First-principles data

r²SCAN predicts that tetragonal AlGa12Mg3 (P4/mmm) has a width of hyperbolic range of 0.00 eV and a mean interband ε2 from 800 to 2500 nm of 107.
r²SCAN gives orthorhombic LaPtRh (Imma) a width of hyperbolic range of 0.00 eV and a mean interband ε2 from 800 to 2500 nm of 36.
r²SCAN gives orthorhombic As4P2Pd6Sr3 (Immm) a width of hyperbolic range of 0.00 eV and a mean interband ε2 from 800 to 2500 nm of 24.
r²SCAN gives rhombohedral GaRh4Sc3 (R-3m) a width of hyperbolic range of 0.00 eV and a mean interband ε2 from 800 to 2500 nm of 51.